DFT results

formula & space group & system & functional & density of states within about 0.2 eV of the Fermi energy [states/eV per atom] \\
\hline
PtCoB$_2$ & No. 119 & +1% equibiaxial strain in (001) & DFT (LDA) & 0.266 \\
TaVN & No. 129 & - & DFT (PBEsol) & 0.491 \\